DFT results

- Ba<sub>4</sub>Sn<sub>3</sub>GeO<sub>12</sub> in P1, #1: PBEsol electron effective mass 0.46 electron masses
- SrI<sub>2</sub> (strontium diiodide) in R-3m, #166, freestanding sheet, number of layers: 2: mBEEF electron effective mass 0.64 electron masses
- Rb<sub>2</sub>MnHgCl<sub>6</sub> (rubidium manganese mercury chloride) in R-3, #148: HSE06 (remark: not the ground state) electron effective mass 0.33 electron masses
- chalcopyrite ZnSiAs2 in I-42d: PBEsol electron effective mass 0.34 electron masses